| formula | space group | method | result |
|---|---|---|---|
| tetragonal Y₅Ni₂Te | #140 | r²SCAN | n(Te 5p) per atom summed over filled states 4.4; mean energy of the filled tellurium 5p states measured from the Fermi level -4.56 eV |
| hexagonal CePuCl₆ | #174 | r2SCAN+U | n(Cl 3p) per atom summed over filled states 5.4; centre of gravity of the occupied Cl 3p states with respect to the top of the valence band -2.89 eV |